GGA-PBEsol predicts that intermetallic Co2AgAu in P-6m2 has a near-Fermi-level density of states (DOS, window half-width ≈ 0.2 eV) of 1.223 states/eV per atom, an electron spin polarization in an energy window around EF of -74.81 % and a maximum site-projected spin moment of 1.862 μB. GGA-PBEsol gives C2Ge2PbSi3 in Amm2 a near-Fermi-level density of states (DOS, window half-width ≈ 0.2 eV) of 0.255 states/eV per atom. r²SCAN gives CuAl7 in C2/m (-3.6% biaxial strain in the (001) plane) a near-Fermi-level density of states (DOS, window half-width ≈ 0.2 eV) of 0.335 states/eV per atom and a ⟨σ∥⟩ (tension positive) of -7.328 GPa. rSCAN gives a 2D sheet of MoSe3TaTe (biaxially strained in plane by +2%) a near-Fermi-level density of states (DOS, window half-width ≈ 0.2 eV) of 0.448 states/eV per atom.